Simulation summary

| Crystal | System | Functional | Remark | Enthalpy at 298 K relative to the separated reactants [kJ/mol] |
|---|---|---|---|---|
| the product complex of the gas-phase ligand exchange HfF4 + SiH2I2 → HfF3I + SiH2FI | singlet | PBE0-D3(BJ)//ωB97X-D3(BJ) | not checked against measurements | -41.4 |
| the reactant complex of the gas-phase protolysis Ir(Me-amd)(CO)2 + HI → IrI(CO)2 + HMe-amd | singlet; HMe-amd: N,N'-dimethylacetamidine, Me-amd: N,N'-dimethylacetamidinate | PBE0-D3(BJ)//ωB97X-D3(BJ) | not checked against measurements | -54.6 |
| post-reaction complex for the gas-phase ligand metathesis SnCl2 + AlI3 → SnClI + AlClI2 | total electron spin 0 | PBE0-D3(BJ)//ωB97X-D3(BJ) | not checked against measurements | -156.1 |
| reactant complex for oxidative addition of PH3 to Rh(acac)(CO) in the gas phase, giving RhH(acac)(PH2)(CO) | singlet; acac: acetylacetonate | PW6B95-D3(BJ)//ωB97X-D3(BJ) | not checked against measurements | -181.9 |
| intermediate of the gas-phase protolysis ScCp3 + N2H4 → Sc(NH2NH)Cp2 + CpH | S = 0, reacting bonds present: only the original H-N and the newly formed Sc-N | PW6B95-D3(BJ)//ωB97X-D3(BJ) | not checked against measurements | -12.5 |
| the reactant complex of the gas-phase ligand exchange SiH2I2 + Al(CH3)2Cl → SiHClI2 + AlH(CH3)2 | singlet | PW6B95-D3(BJ)//ωB97X-D3(BJ) | not checked against measurements | -35.5 |
| an intermediate of the gas-phase protolysis IrF5I + HI → IrF4I2 + HF | quartet, whose only reacting bonds are the old Ir-F and the new H-F | ωB97M-V//ωB97X-D3(BJ) | not checked against measurements; strong spin-orbit coupling is left out | -116.3 |
| the reactant complex of the gas-phase protolysis TaCl5 + CH3SH → Ta(CH3S)Cl4 + HCl | singlet | PW6B95-D3(BJ)//ωB97X-D3(BJ) | not checked against measurements | -74.2 |
| the reactant complex of the gas-phase protolysis Nb((CH3)3CN)(N(CH3)2)3 + H2O2 → Nb((CH3)3CN)(N(CH3)2)2(OOH) + HN(CH3)2 | singlet | PW6B95-D3(BJ)//ωB97X-D3(BJ) | not checked against measurements | -31.5 |
| intermediate of the vapour-phase ligand exchange ZrF4 + Al(N(CH3)2)3 -> Zr(N(CH3)2)F3 + Al(N(CH3)2)2F | singlet state, after bond formation but before bond cleavage | PW6B95-D3(BJ)//ωB97X-D3(BJ) | not checked against measurements | -207.9 |
| reactant complex (RC) of the protolysis IrCl3(g) + HCOOH(g) → Ir(HCOO)Cl2(g) + HCl(g) | triplet state | ωB97M-V//ωB97X-D3(BJ) | not checked against measurements; strong spin-orbit coupling is left out | -124.8 |
| reactant-side complex (gas-phase insertion, Pt(CH3)2(CO)2 + SiCl2 → Pt(SiCl2CH3)(CH3)(CO)2) | total electron spin 0 | r2SCAN-D4//ωB97X-D3(BJ) | not checked against measurements | -60.3 |
| the reactant complex of the gas-phase protolysis SnCl2 + (CH3)3CNH2 → Sn((CH3)3CNH)Cl + HCl | singlet | PW6B95-D3(BJ)//ωB97X-D3(BJ) | not checked against measurements | -104.0 |
| reactant complex (RC) of the protolysis Ta(CH3O)4(NH2)(g) + NH3(g) → Ta(CH3O)3(NH2)2(g) + CH3OH(g) | total electron spin 0 | PBE0-D3(BJ)//ωB97X-D3(BJ) | not checked against measurements | -48.8 |
| product complex of the gas-phase ligand exchange Ru(acac)2(CO)2 + Al(CH3)2Cl → Ru(acac)Cl(CO)2 + Al(acac)(CH3)2 | singlet; acac: acetylacetonate | ωB97M-V//ωB97X-D3(BJ) | not checked against measurements | -116.3 |
| intermediate complex in the gas-phase protolytic reaction between Pt(CH2CHCH2)2 and HI forming Pt(CH2CHCH2)I and CH3CHCH2 | singlet, Pt–C not yet broken, Pt–I already formed, no other reacting bond present | ωB97M-V//ωB97X-D3(BJ) | not checked against measurements | -24.2 |
| RuF5···SiH2Cl2 precursor complex on the gas-phase silylation pathway to Ru(SiHCl2)F4 + HF | spin quartet | ωB97M-V//ωB97X-D3(BJ) | not checked against measurements | -85.7 |
| product complex of the gas-phase protolysis Ta((CH3)3CN)(N(CH3)2)3 + HI → Ta((CH3)3CN)(N(CH3)2)2I + HN(CH3)2 | total electron spin 0 | PW6B95-D3(BJ)//ωB97X-D3(BJ) | not checked against measurements | -151.4 |
| the reactant complex of the gas-phase ligand exchange NbH3F2 + BH3 → NbH4F + BH2F | singlet | ωB97M-V//ωB97X-D3(BJ) | not checked against measurements | -148.1 |
| entrance-channel complex of the gas-phase Pt(CH2CHCH2)2 + Si2H6 → PtH(CH2CHCH2) + CH2CHCH2SiH2SiH3 exchange reaction | total electron spin 0 | PBE0-D3(BJ)//ωB97X-D3(BJ) | not checked against measurements | -41.1 |
| intermediate of the gas-phase ligand exchange NiCp(NO) + Al(CH3)3 → Ni(CH3)(NO) + Al(CH3)2Cp | singlet state, after bond formation but before bond cleavage | r2SCAN-D4//ωB97X-D3(BJ) | not checked against measurements; spin-contaminated | 26.5 |
| encounter complex of Mo(C6H6)(CO)2 and CH3OH en route to the oxidative-addition product MoH(C6H6)(CH3O)(CO)2 in the gas phase | total electron spin 0 | r2SCAN-D4//ωB97X-D3(BJ) | not checked against measurements | -93.7 |
| reactant complex of the gas-phase ligand exchange Ti(CH3)2CpCl + Al(CH3)3 → Ti(CH3)3Cp + Al(CH3)2Cl | total electron spin 0 | PBE0-D3(BJ)//ωB97X-D3(BJ) | not checked against measurements | -43.0 |
| the reactant complex of the gas-phase protolysis Ni(acac)2 + CH3CH(CH3)OH → Ni(CH3CH(CH3)O)(acac) + Hacac | triplet; Hacac: acetylacetone (enol), acac: acetylacetonate | PW6B95-D3(BJ)//ωB97X-D3(BJ) (ωB97X-V for some structures) | not checked against measurements; a ground state's spin is unsure | -58.7 |